First-principles data

Task: estimate the hybrid DFT (HSE06) result for Bi substituting for As in Pd7ZnAs2Te2 (I4/mmm) (1 in 4) (remark: doubtful: it includes the strain energy of another functional's geometry).
Answer: ΔE_sub 0.56 eV